DFT results

HSE06-D3(BJ)//r2SCAN+rVV10 run on α-cristobalite SiO2(101) surface with 4.9 NH2 groups per nm², etch step (*O)3Si(NH2) + HF(g) → (*O)3SiF + NH3(g) (HF replacing NH2), simulation cell of 1.63 nm² (remark: r2SCAN+rVV10 missed its lab check on barriers; the surface is metastable, as it has a lower form) finished: reaction barrier measured from the adsorbed initial state = 1.00 eV, barrier height relative to the separated reactants = 0.34 eV, reverse barrier height measured from the adsorbed product state = 1.33 eV
RPBE//r2SCAN+rVV10 run on β-Si3N4(0001) with respective NH2 and NH surface densities of 6.0 and 6.0 nm⁻², reaction N-H* + N-Ta(NH2)4* → (N)2Ta(NH2)3* + NH3 (condensation; following N-H* + TaCl5 → N-TaCl4* + HCl and then N-TaCl4* + NH3 → N-TaCl3(NH2)* + HCl and then N-TaCl3(NH2)* + NH3 → N-TaCl2(NH2)2* + HCl and then N-TaCl2(NH2)2* + NH3 → N-TaCl(NH2)3* + HCl and then N-TaCl(NH2)3* + NH3 → N-Ta(NH2)4* + HCl; the grafted Ta is bonded to one NH of the surface), in-plane supercell area of 1.50 nm² (remark: not checked against measurements; may be largely strain) finished: barrier height ΔE‡ = 1.52 eV, Ea,rev (from adsorbed products) = 0.59 eV
HSE06-D3(BJ)//r2SCAN+rVV10 with a ωB97M-V cluster correction run on stepped Si(001)-(2×1) with rebonded SB steps, H-terminated except at the reaction site, reaction GeCl4(g) → GeCl3* + Cl* (dissociative adsorption) at the two atoms of the upper terrace's last dimer (bare Si and bare Si), A = 4.73 nm² per surface cell (remark: r2SCAN+rVV10 missed its lab check on barriers) finished: activation energy with respect to the adsorbed reactant = 0.24 eV, transition state energy with respect to the isolated reactants = -0.23 eV, barrier for the reverse reaction = 3.15 eV, overall barrier height, largest energy difference between any state and a later, higher one = 0.24 eV
HSE06-D3(BJ)//r2SCAN+rVV10 run on otherwise H-covered Si(110), reaction C2H2(g) → C2H2* (addition to dangling bonds; one C atom bonds to each site) at two top atoms that face each other across a trough (bare Ge and bare Ge), 1.25 nm² cell (remark: r2SCAN+rVV10 missed its lab check on barriers; a lower path may exist) finished: activation energy with respect to the adsorbed reactant = 0.11 eV, transition state energy with respect to the isolated reactants = -0.10 eV, barrier for the reverse reaction = 2.26 eV, overall barrier height, largest energy difference between any state and a later, higher one = 0.11 eV
RPBE//r2SCAN+rVV10 run on one-SH-one-H-per-dimer Ge(100)-(2×1) with all SH on the same side of the row, etch step (*Ge)2(*GeH)Ge(SH) + H2O(g) + H2O(g) → (*Ge)2Ge(OH)(SH) + *GeH2 + H2O(g) (H2O breaking the Ge-Ge dimer bond, with a second H2O as the proton's relay), initial geometry of the site Ge: Ge–S 2.26 Å, Ge–Ge 2.45, 2.46 and 2.50 Å, 1.28 nm² in-plane cell (remark: r2SCAN+rVV10 missed its lab check on barriers) finished: reaction barrier with respect to the adsorbed reactant = 1.58 eV, TS energy relative to separated reactants = 1.40 eV, Ea,rev (from the adsorbed products) = 0.67 eV, highest overall barrier between any state and a later state, with the desorption step counted = 1.58 eV
HSE06-D3(BJ)//r2SCAN+rVV10 run on Al2O3(1-102) (α phase) with a fluorinated surface of 8.2 terminal and 8.2 bridging F per square nanometre, etch step *AlF + *O + HF(g) + H2O(g) → *AlF-F + *O-H + H2O(g), where F is shared with Al (HF splitting its H-F bond over AlF and O, with H2O as the proton's relay), at a site with one Al that starts bonded to O at 1.83, O at 1.85, O at 1.88, O at 1.94, O at 2.00 and F at 1.93 Å, 1.22 nm² cell (remark: not checked against measurements; a barrierless path may exist; a better way to the gas may need less; a higher saddle may lie on the way; no saddle was found; other bonds change too; the surface is metastable, as it has a lower form) finished: Ea from the start of the path = 3.50 eV
RPBE//r2SCAN+rVV10 run on bare InP(110), etch step *In + *PH2 + HF(g) → *In-F + PH3(g) (HF turning PH2 into PH3; once the site has reacted with 2 HF), 1.47 nm² cell (remark: not checked against measurements; a higher saddle may lie on the way; the saddle covers only a later part of the step) finished: reaction barrier measured from the adsorbed initial state = 0.58 eV, barrier height relative to the separated reactants = 0.16 eV